Calculated properties

compound	space group	case	method	remark	result
NiPdAu2Sn8	I4/mmm	-	DFT (LDA)	-	density of states within about 0.4 eV of the Fermi energy 0.470 states/eV per atom
LaIr	C2/m	-	mBEEF	-	density of states within about 0.4 eV of the Fermi energy 0.869 states/eV per atom
In₂BN₂As	P3m1	-	DFT-r2SCAN	-	density of states within about 0.4 eV of the Fermi energy 0.124 states/eV per atom
VZr₂Se₂S₄	C2/m	-	rVV10	-	density of states within about 0.4 eV of the Fermi energy 0.465 states/eV per atom; spin polarisation in the vicinity of the Fermi level 78.48 %; polycrystalline shear modulus in the Voigt-Reuss-Hill approximation 21.95 GPa; polycrystalline Young's modulus (Hill) 55.34 GPa; maximum phonon frequency at Γ (simulation cell) 312.3 1/cm; maximum spin magnetic moment on a single atom 1.102 Bohr magnetons
PbGeSi	P1̄	-	DFT-HSE06	-	density of states within about 0.4 eV of the Fermi energy 0.063 states/eV per atom
W₃S₈O	Cmmm	-	r2SCAN+SOC	-	density of states within about 0.4 eV of the Fermi energy 0.474 states/eV per atom
YScCu₂Si₂	Imm2	-	r2SCAN+D3(BJ)	-	density of states within about 0.4 eV of the Fermi energy 0.393 states/eV per atom
Y₂SbSe	C2/m	-	MS-PBEl	-	density of states within about 0.4 eV of the Fermi energy 0.374 states/eV per atom
C14 zirconium dialuminide	-	-	BEEF-vdW	-	density of states within about 0.4 eV of the Fermi energy 0.385 states/eV per atom
Mg₆NbV₂Pb₃	C2/m	-	DFT-r2SCAN	-	density of states within about 0.4 eV of the Fermi energy 0.387 states/eV per atom; spin polarisation in the vicinity of the Fermi level 4.45 %; maximum spin magnetic moment on a single atom 2.751 Bohr magnetons
SnGeSi4	P3m1	-	SCAN	-	density of states within about 0.4 eV of the Fermi energy 0.070 states/eV per atom
Mo₄S₇Te	R3m	-	r2SCAN+SOC	-	density of states within about 0.4 eV of the Fermi energy 0.593 states/eV per atom
CaSb2	P21/m	-	DFT-PBEsol	-	density of states within about 0.4 eV of the Fermi energy 0.342 states/eV per atom; maximum phonon frequency at Γ (simulation cell) 195.0 1/cm
Cr₂Ni₃AuPd₂	Fmmm	-	BEEF-vdW	-	density of states within about 0.4 eV of the Fermi energy 1.291 states/eV per atom; spin polarisation in the vicinity of the Fermi level 69.17 %; maximum spin magnetic moment on a single atom 3.068 Bohr magnetons; energy of mixing ΔE_mix (reference states: CrAu₂Pd and CrNi₂Pd, both in space group P4/mmm) 59.65 meV atom⁻¹
AuNiAgIn	F222	-	HISS	-	density of states within about 0.4 eV of the Fermi energy 0.295 states/eV per atom; maximum phonon frequency at Γ (simulation cell) 192.1 1/cm
Pd₃Al	I4/mcm	-	HSEsol+SOC	-	density of states within about 0.4 eV of the Fermi energy 0.341 states/eV per atom
SbAs₂P₉	P1	-	DFT (LDA)	-	density of states within about 0.4 eV of the Fermi energy 0.229 states/eV per atom
HfTa₂Zr₃N₆	P6̄m2	on the lattice of HfTa2Nb3N6	optB86b-vdW	-	density of states within about 0.4 eV of the Fermi energy 0.352 states/eV per atom
Ir₃Ge	I4/mcm	-	DFT (LDA)	-	density of states within about 0.4 eV of the Fermi energy 0.659 states/eV per atom
Ga₄AlPN₃Sb	Cm	-	r2SCAN+SOC	doubtful	density of states within about 0.4 eV of the Fermi energy 0.086 states/eV per atom
La₆AsP₃Se₂	C2	+1.6% biaxial strain in the (100) plane	DFT-PBEsol	-	density of states within about 0.4 eV of the Fermi energy 0.347 states/eV per atom; strain energy per atom 4.965 meV atom⁻¹; avg. in-plane stress (+ = tension) 1.805 GPa
Ta₆Ag₃Au	Amm2	-	DFT-r2SCAN	-	density of states within about 0.4 eV of the Fermi energy 0.559 states/eV per atom; maximum phonon frequency at Γ (simulation cell) 184.1 1/cm; energy of mixing ΔE_mix (reference states: Ta₃Au₂ and Ta₃Ag₂, both in space group I4/mmm) -6.721 meV atom⁻¹
antiperovskite Sc3InN	Pm-3m	-	optPBE-vdW	-	density of states within about 0.4 eV of the Fermi energy 0.487 states/eV per atom
In₅Ga₂N₅As₂	R3m	at 3 GPa	DFT (LDA)	-	density of states within about 0.4 eV of the Fermi energy 0.109 states/eV per atom
Hf2ZrSnSe4S4	C2/m	-	vdW-DF	-	density of states within about 0.4 eV of the Fermi energy 0.190 states/eV per atom
Co₄Ni₂AlIn₅	I4/mmm	-	PBEsol+SOC	-	density of states within about 0.4 eV of the Fermi energy 0.686 states/eV per atom
Cu₄Ge₂SeSTe₄	Cm	-	OFR2	-	density of states within about 0.4 eV of the Fermi energy 0.312 states/eV per atom
CuAgBr₂Cl₂	C2	-	rVV10+SOC	not the ground state	density of states within about 0.4 eV of the Fermi energy 0.570 states/eV per atom; maximum spin magnetic moment on a single atom 0.448 Bohr magnetons; highest atom-resolved orbital moment m_L in absolute value 0.022 Bohr magnetons
Cu₂Si₂S₃O₃	Pmm2	-	DFT (LDA)	-	density of states within about 0.4 eV of the Fermi energy 0.412 states/eV per atom; maximum spin magnetic moment on a single atom 0.000 Bohr magnetons
LuNbSe₄	C2/c	-	r2SCAN+SOC	-	density of states within about 0.4 eV of the Fermi energy 0.085 states/eV per atom
Ta₈AlGaGe₂	P422	-1.2% biaxial strain in the (001) plane	DFT-PBEsol	-	density of states within about 0.4 eV of the Fermi energy 0.577 states/eV per atom; strain energy per atom 5.444 meV atom⁻¹; avg. in-plane stress (+ = tension) -4.221 GPa
L12 TiPt₃	Pm3̄m	-	DFT-PBEsol	-	density of states within about 0.4 eV of the Fermi energy 0.741 states/eV per atom